First-principles data

Within MACE-MPA-0 (machine-learned potential), Ca2MnZnO2SeS (P3m1) is found to have a lowest ω_opt(Γ) (< 0 if imaginary) of 37.28 1/cm.
Within rVV10, C4H10O (P1, #1) (at 1.5 GPa) is found to have a lowest ω_opt(Γ) (< 0 if imaginary) of 71.16 1/cm.